RPBE//rev-vdW-DF2 gives the surface step Ir(acac)(CO)2* → Ir(acac)(CO)* + CO* on Al-precovered Ir(111) (11.2 Al/nm²) (1.61 nm² cell, acac: acetylacetonate) (remark: the surface itself rearranges; the search may have missed a lower arrangement of the layer; a lower path, on which other bonds change too, may exist; DFT didn't follow the whole path; it binds differently on the clean surface) a ΔEa,app (covered − clean), with gas-phase reference states of -1.14 eV.

optB88-vdW//rev-vdW-DF2 gives the reaction Al(CH3)F* → Al(CH3)* + F* on Al/Rh-terminated RhAl(110) precovered with 6.9 Al(CH3) per nm² (1.01 nm² cell) (remark: the same calculation in rev-vdW-DF2 missed its lab check on clean surfaces' barriers; the saddle has no imaginary mode on a rigid slab; the surface itself rearranges; the layer rearranges into a higher form than its reference, and a lower one may exist) a ΔEa,app (covered − clean), with gas-phase reference states of 2.23 eV.

RPBE//rev-vdW-DF2 predicts that Ti(CH3)Cl3* → TiCl3* + CH3* on C54-TiSi2(111) (Si-terminated) with 17.6 Ti/nm² preadsorbed (in-plane cell area 1.36 nm²) (remark: the clean surface's value is doubtful) has a ΔEa,app (covered − clean), with gas-phase reference states of -3.46 eV.

RPBE//rev-vdW-DF2 predicts that the reaction Ru(C6H6)(chd)* → Ru(C6H6)* + chd* on Ru(10-15) precovered with 1.2 chd per nm² (1.69 nm² cell, chd: 1,3-cyclohexadiene) (remark: DFT didn't follow the whole path; it binds differently on the clean surface) has a ΔEa,app (covered − clean), with gas-phase reference states of 0.69 eV.

RPBE//rev-vdW-DF2 gives the reaction MoCp(CO)2(NO)* → Mo(CO)2(NO)* + (Cp)* on Mo(321) precovered with 10.8 H per nm² (in-plane cell area 1.67 nm²) (remark: the barrier may be far too high, as the path may not begin at the reactant's lowest pose; only an estimate, as no saddle converged; the clean surface's value is doubtful) a ΔEa,app (covered − clean), with gas-phase reference states of 3.11 eV.

rev-vdW-DF2 predicts that the reaction SiH4* → SiH3* + H* on Si-terminated PtSi(011) (axes b < a < c) precovered with 3.8 CH2CHCH2 per nm² (in-plane cell area 1.58 nm²) (remark: this method missed its lab check on clean surfaces' barriers; the barrier may be too low, as DFT didn't follow the whole path; it binds differently on the clean surface) has a ΔEa,app (covered − clean), with gas-phase reference states of 0.14 eV.

RPBE//rev-vdW-DF2 gives SiF4* dissociation to SiF3* + F* on the Ru/Si termination of CsCl-type RuSi(110), F-precovered at 12.3 nm⁻² (in-plane cell area 0.97 nm²) (remark: the layer has a lower arrangement that the search missed; the surface itself rearranges; counts from the reactant's rearranged layer; may include a further rebuilding of the surface; it binds differently on the clean surface) a ΔEa,app (covered − clean), with gas-phase reference states of 1.60 eV.

optB88-vdW//rev-vdW-DF2 gives the reaction Ti(N(CH3)2)2Cl2* → Ti(N(CH3)2)2Cl* + Cl* on Al-terminated Al3Ti(110) precovered with 5.0 C2H5 per nm² (1.4 nm² cell) (remark: the same calculation in rev-vdW-DF2 missed its lab check on clean surfaces' barriers; only an estimate, as no saddle converged; it binds differently on the clean surface) a ΔEa,app (covered − clean), with gas-phase reference states of 1.97 eV.